compound	system	method	remark	initial-state O 1s binding-energy shift (relative to its element's mean in the defect-free film) [eV]	initial-state O 1s binding-energy shift (relative to the same atom without the defect) [eV]
amorphous In-Ga-Zn oxide (In:Ga:Zn = 5:1:6)	O atom (bonded to 2 In and 2 Zn; 3.01 Å from the defect) at an O vacancy holding one H (charge -1; as H on metal; the missing O was bonded to 1 In and 3 Zn; nearest metals Zn at 1.6 Å, Zn at 1.8 Å, In at 2.0 Å, Zn at 2.2 Å and Zn at 3.1 Å)	r2SCAN	not checked against measurements; a learned potential made the glass; it may ionize in a larger cell; metals trap two of the electrons, and in HSE06 such forms are almost never as stable as charge +1; without the cell's charged background, about 0.2 eV higher per unit of positive charge; with the core hole its sign may differ	-0.26	0.00
amorphous InGaZnO4	O atom (bonded to 2 In and 2 Ga; 3.37 Å from the defect) at an O vacancy (charge +2; the missing O was bonded to 2 In, 1 Ga and 1 Zn; nearest metals In at 2.3 Å, Zn at 2.4 Å, In at 2.5 Å, Ga at 2.8 Å and Zn at 3.3 Å)	r2SCAN	not checked against measurements; a learned potential made the glass; without the cell's charged background, about 0.2 eV higher per unit of positive charge; with the core hole its sign may differ	0.17	-0.40
non-crystalline In–Ga–Zn oxide with [In]:[Ga]:[Zn] = 2:1:1	O atom (neighbours Ga at 1.98 Å (which has 5 O), Ga at 2.04 Å (5 O), Zn at 2.11 Å (4 O), In at 2.15 Å (5 O); 2.53 Å from the defect) at an O vacancy holding one H (charge +1; as H on metal; the missing O was bonded to 1 In, 1 Ga and 1 Zn; nearest metals Zn at 1.7 Å, In at 2.1 Å, Ga at 2.5 Å, Ga at 3.0 Å and Zn at 3.6 Å)	r2SCAN	not checked against measurements; a learned potential made the glass; includes a lasting rearrangement of the glass; without the cell's charged background, about 0.2 eV higher per unit of positive charge; with the core hole its sign may differ	0.37	0.90
amorphous Ga-Zn oxide (Ga:Zn = 1:1)	O atom (bonded to 2 Ga and 1 Zn; 3.25 Å from the defect) at interstitial H (charge -1; as a hydroxyl; nearest metals Zn at 2.3 Å, Ga at 2.3 Å, Ga at 2.5 Å, Ga at 3.2 Å and Zn at 3.3 Å)	r2SCAN	not checked against measurements; a learned potential made the glass; it may ionize in a larger cell; metals trap two of the electrons, and in HSE06 such forms are almost never as stable as charge +1; includes a lasting rearrangement of the glass; without the cell's charged background, about 0.2 eV higher per unit of positive charge; with the core hole its sign may differ	-0.35	-0.13